DFT results

At the PBEsol level, a sheet of TlP shows a mean NN distance of 2.712 Å, a separation of the outermost nuclei along the surface normal of 2.563 Å, an a of 4.781 Å and a mean distance between the thallium site and the 4 closest atoms of 2.712 Å.
At the r2SCAN level, InBP2 (R3m, no. 160) (under 6 GPa) shows a DOS at the Fermi level of 0.177 states/eV per atom and an average electron speed at the Fermi level of 4.859 10⁵ m/s.
At the PBE level, HfW2Ti5C8 (C2/m, no. 12) ([010], [001] shear strain component = +3.38%) shows a computed band-gap energy of 0.00 eV.
According to r²SCAN+D3(BJ), a free-standing 2D crystal of Sb2SeTe2 (remark: doubtful) has a valence band maximum below the vacuum level of 5.11 eV.
According to LDA, WSTe (P-3m1, no. 164) (ε_biax = -0.75% in the (0001) plane) has an energy difference ΔE with respect to the unstrained lattice of 1.822 meV per atom and a direction-averaged in-plane stress σip (positive for tension) of -1.814 GPa.
According to MACE-MPA-0 (machine-learned potential), CoAu2AgSn4 (P2/m, no. 10) (remark: without LO-TO splitting) has a highest optical phonon frequency at Γ of 196 cm-1.
According to WC, PdNi3Ge4 (Pm, no. 6) ([001] axis strained uniaxially by -2.25%) has a density of electronic states g(E) within roughly 0.2 eV on either side of the Fermi level of 0.279 states/eV per atom.
At the PET-MAD-S 1.6 (machine-learned potential) level, Zr2CN (P4/mmm, no. 123) (remark: without LO-TO splitting) shows a highest optical phonon frequency at Γ of 476 cm-1.
According to PET-MAD-S 1.6 (machine-learned potential), Hf2Mo2CN3 (R-3m, no. 166) has a Voigt–Reuss–Hill shear modulus of 140.1 GPa, a polycrystalline Young's modulus (Hill) of 353.7 GPa, an elastic tensor component C11 of 445.7 GPa, an elastic tensor component C12 of 174.1 GPa, an elastic tensor component C13 of 142.5 GPa and an elastic tensor component C33 of 423.8 GPa.
According to PBE, Ta3Co8Al (C2/m, no. 12) (under 4.5 GPa) has a density of electronic states g(E) within roughly 0.4 eV on either side of the Fermi level of 0.673 states/eV per atom.
According to PBE, VCrB7C (Pm, no. 6) (under biaxial strain of +2.25% in the (001) plane, other dimensions fixed) has a density of electronic states g(E) within roughly 0.2 eV on either side of the Fermi level of 0.144 states/eV per atom.
At the LDA level, CoSb6Te2 (P-62m, no. 189) (constrained to the CoAs6Te2 lattice) shows a mean NN distance of 2.725 Å and an average distance from the Sb site to its first coordination shell of 2.637 Å.
At the CHGNet 0.3.0 (machine-learned potential) level, Li2FeO2 (P-3m1, no. 164) (remark: without LO-TO splitting) shows a highest optical phonon frequency at Γ of 462 cm-1.
According to PBEsol, Ga5ScN6 (P3m1) (remark: doubtful: it includes the strain energy of another functional's geometry) has an enthalpy of formation of -0.92 eV/atom.
At the PBE level, RhCo4Ni (Cm, no. 8) (ε_biax = +1% in the (001) plane) shows a magnetic moment per atom of 1.36 Bohr magnetons per atom.
At the PBEsol level, Li7Mn4CoO12 (C2, no. 5) (under biaxial strain of +2% in the (001) plane, other dimensions fixed) (remark: not the ground state) shows a mean NN distance of 1.958 Å, a minimum first-shell distance around Li of 2.013 Å and a longest Li bond length in the first coordination shell of 2.255 Å.
At the PBEsol level, MoFeCo3Cu3 (P-4m2, no. 115) shows a density of electronic states g(E) within roughly 0.2 eV on either side of the Fermi level of 1.010 states/eV per atom, a DOS spin polarization near EF of -32.64 % and a max. atomic spin moment ms of 2.772 μB.
At the vdW-DF level, rhombohedral aluminum carbide shows a computed minimum direct band gap of 2.222 eV.
At the PET-OMat-S (machine-learned potential) level, Sr2ZrMnO6 (P4/mmm, no. 123) (remark: not the ground state; without LO-TO splitting) shows a highest optical phonon frequency at Γ of 691 cm-1.
At the PBEsol level, nickeline (nickel arsenide) (P63/mmc, no. 194) (under 2.5 GPa) (remark: without LO-TO splitting) shows a highest optical phonon frequency at Γ of 336 cm-1.
At the PBE+D3(BJ) level, RuCoBr6 (P-31m, no. 162) shows a magnetic moment per atom of 0.12 Bohr magnetons per atom.
At the PBE level, Hf2ZrCN2 (C2, no. 5) (ε_biax = +2.4% in the (001) plane) shows an a of 5.756 Å, a unit-cell edge length b of 9.991 Å, a lattice parameter c of 5.562 Å, a volumetric mass density of 10.79 g/cm³, a mean NN distance of 2.297 Å and a minimum first-shell distance around Hf of 2.286 Å.
At the EAM (force field) level, CoNi2Cu (R3m) (remark: without LO-TO splitting) shows a highest optical phonon frequency at Γ of 313 cm-1.
At the PET-OMAD-S (machine-learned potential) level, AlBN2 (P3m1) (-3% biaxial strain in the (0001) plane, other dimensions held) shows a lowest q = 0 optical phonon frequency ν_opt (minus sign if imaginary) of 147.3 cm-1.